Calculated properties

Ge4Se3S (No. 2), As atom occupying a Se lattice site (As_Se), an ordered alloy, on the 2i site with 3 Ge neighbours at a mean 2.57 Å, with the pure elements as reservoirs / r²SCAN+rVV10 with HSE06 band edges (remark: not checked against measurements) / formation energy for EF in the middle of the band gap 0.86 eV / lowest-formation-energy charge state at midgap -1 e
hexagonal CdSe, P atom occupying a Cd lattice site (P_Cd), with the pure elements as reservoirs / r²SCAN+rVV10 with HSE06 band edges (remark: not checked against measurements) / formation energy for EF in the middle of the band gap 2.83 eV / lowest-formation-energy charge state at midgap 1 e
GaAs, C atom occupying an As lattice site (C_As), with the pure elements as reservoirs / r²SCAN with HSE06 band edges (remark: not checked against measurements) / formation energy for EF in the middle of the band gap 2.44 eV / lowest-formation-energy charge state at midgap -1 e
2H-WSe2, N in an interstitial position (N_i), with the pure elements as reservoirs / HSE06 (remark: a lower state may be missing; not checked against measurements) / formation energy for EF in the middle of the band gap 2.86 eV / lowest-formation-energy charge state at midgap -1 e / E_f(q = 0, EF = E_VBM) 2.91 eV / E_f(q = -1, EF = E_VBM) 3.62 eV
zinc-blende InAs (F-43m), interstitial Li, with the pure elements as reservoirs / rev-vdW-DF2 with HSE06 band edges (remark: a lower state may be missing; not checked against measurements) / formation energy for EF in the middle of the band gap -1.11 eV / lowest-formation-energy charge state at midgap 1 e
tetragonal BaTiO3 (No. 99), F in an interstitial position (F_i), with the pure elements as reservoirs / r²SCAN with HSE06 band edges (remark: the perfect host is probably unstable at 0 K; a lower state may be missing; not checked against measurements) / formation energy for EF in the middle of the band gap -0.62 eV / lowest-formation-energy charge state at midgap 1 e
ScAl7N8 (No. 8), P atom occupying an Al lattice site (P_Al), an ordered alloy, on the 2a site with 4 N neighbours at a mean 1.91 Å, with the pure elements as reservoirs / HSE06 (remark: not checked against measurements) / formation energy for EF in the middle of the band gap 2.93 eV / lowest-formation-energy charge state at midgap 2 e / E_f(q = +2, EF = E_VBM) -2.44 eV / E_f(q = 0, EF = E_VBM) 5.03 eV / E_f(q = -1, EF = E_VBM) 9.44 eV / E_f(q = -2, EF = E_VBM) 13.86 eV
cuprite (Cu2O), Ga atom occupying a Cu lattice site (Ga_Cu), with the pure elements as reservoirs / r²SCAN with HSE06 band edges (remark: not checked against measurements) / formation energy for EF in the middle of the band gap 0.16 eV / lowest-formation-energy charge state at midgap 0.00 e
zinc-blende AlP, C atom occupying an Al lattice site (C_Al), with the pure elements as reservoirs / rev-vdW-DF2 with HSE06 band edges (remark: not checked against measurements) / formation energy for EF in the middle of the band gap 4.53 eV / lowest-formation-energy charge state at midgap 1 e
rhombohedral Sb2Te3 (No. 166), As in an interstitial position (As_i), with the pure elements as reservoirs / rev-vdW-DF2 with HSE06 band edges (remark: an unsure finite-size correction; a lower state may be missing; not checked against measurements) / formation energy for EF in the middle of the band gap 1.61 eV / lowest-formation-energy charge state at midgap -1 e
InAl7N8 (No. 8), As in an interstitial position (As_i), an ordered alloy, with the pure elements as reservoirs / rev-vdW-DF2 with HSE06 band edges (remark: a lower state may be missing; not checked against measurements) / formation energy for EF in the middle of the band gap 7.53 eV / lowest-formation-energy charge state at midgap 0.00 e
monoclinic ZrO2 (P21/c), interstitial As, with the pure elements as reservoirs / rev-vdW-DF2 with HSE06 band edges (remark: a lower state may be missing; not checked against measurements) / formation energy for EF in the middle of the band gap 3.85 eV / lowest-formation-energy charge state at midgap 3 e